Calculated properties

- Nb7C2N5 (space group Immm, no. 71), ε_biax = -1% in the (010) plane: DFT-PBEsol computed electronic band gap 0.00 eV
- AuCuBi2O2Se2 (space group P-4m2): DFT-HSE06 computed electronic band gap 0.90 eV
- Hf2SnGeO8 (space group I-4m2, no. 119), sheared by +1.5% between the [110] and [001] axes: DFT-HSE06 computed electronic band gap 4.99 eV
- In6N4PAs (space group P3m1, no. 156), under an applied pressure of 4 GPa: DFT-HSE06 computed electronic band gap 0.00 eV
- HgInAsSe (space group R3m, no. 160): DFT-HSE06 computed electronic band gap 0.19 eV
- La4GeSi3 (space group Pmm2), +0.75% biaxial strain in the (001) plane: r2SCAN+SOC computed electronic band gap 0.00 eV
- LiAs3O8 (space group C2/m): HSE03 computed electronic band gap 2.88 eV
- SbS2H (space group R3m, no. 160): optB88-vdW computed electronic band gap 0.00 eV
- NbMoRuNi (space group F-43m, no. 216): vdW-DF3-opt1 computed electronic band gap 0.00 eV
- Ta4IrCu3 (space group Pmmm): DFT-r2SCAN computed electronic band gap 0.00 eV
- Ba2SnIn (space group Cm, no. 8): DFT-HSE06 computed electronic band gap 0.00 eV
- ZrNbPd12Sb2 (space group I4/mmm, no. 139), +0.8% [100] uniaxial strain: DFT-HSE06 computed electronic band gap 0.00 eV
- Cs3In3P2 (space group R-3m), on the lattice of Cs3Ag3P2: DFT-PBEsol computed electronic band gap 0.00 eV
- cubic perovskite rubidium calcium hydride, ε_biax = +1.6% in the (001) plane: DFT-HSE06 computed electronic band gap 4.47 eV
- Sr2CdGeN (space group P21/m): DFT-HSE06 computed electronic band gap 0.00 eV
- calcium astatide (space group P-3m1, no. 164), ε_biax = +1% in the (0001) plane: HSE06+D3 computed electronic band gap 3.83 eV